DFT results

compound	system	functional	remark	result
oxygen vacancy near the a-Al$_2$O$_3$/a-SiO$_2$ interface	z = 2.6 Å into amorphous Al$_2$O$_3$, with z = 0 at interface 1	TASK	one site in one model; includes a wider rearrangement of the stack; a lower structure may be missing; the same calculation in HSE06 missed its lab check	(+2/0) charge transition level above the a-Al$_2$O$_3$ VBM 3.51 eV
O vacancy near the amorphous Al$_2$O$_3$/β-Ga$_2$O$_3$(-201) interface	3.7 Å from interface 1 in a-Al$_2$O$_3$, coordinated by 3 Al	HSE06 hybrid DFT	one site in one model; one charge is only metastable; a lower structure may be missing; this method missed its lab check	(+2/0) charge transition level above the a-Al$_2$O$_3$ VBM 3.53 eV; E$_C$ − E$_t$ (+2/0, a-Al$_2$O$_3$) 1.91 eV
V_As defect in the vicinity of the interface between Al$_2$O$_3$ and the Ga-terminated (001) surface of GaAs	depth 1.7 Å into GaAs from interface 1 (top cation-terminated GaAs(001)/Al$_2$O$_3$ interface), bonded to 4 Ga	HSE06 hybrid DFT	one site in one model; one charge is only metastable; the defect moves or rebonds away from this site; includes a wider rearrangement of the stack; not converged with the cell's size; this method missed its lab check	(-1/-2) charge transition level above the a-Al$_2$O$_3$ VBM 4.25 eV; E$_C$ − E$_t$ (-1/-2, a-Al$_2$O$_3$) 1.19 eV
W on Ga's site near the interface of amorphous Al2O3 on amorphous InGaZnO4	0.6 Å into the amorphous InGaZnO4 from interface 2, at a site bonded to 5 O	HSE06 hybrid DFT	one site in one model; one charge is only metastable; the glass itself may hold the carrier; not converged with the cell's size; an unsure charge correction	(+2/0) charge transition level above the a-Al$_2$O$_3$ VBM 3.17 eV; E$_C$ − E$_t$ (+2/0, a-Al$_2$O$_3$) 2.27 eV
H interstitial near the amorphous Al$_2$O$_3$/monolayer MoS$_2$ interface	0.4 Å into the monolayer MoS2 from interface 2, bonded to 1 S at charge +1, bonded to 1 S at charge -1	HSE06+D3(BJ)	one site in one model; this method missed its lab check	(0/-1) charge transition level above the a-Al$_2$O$_3$ VBM 2.93 eV; E$_C$ − E$_t$ (0/-1, a-Al$_2$O$_3$) 2.50 eV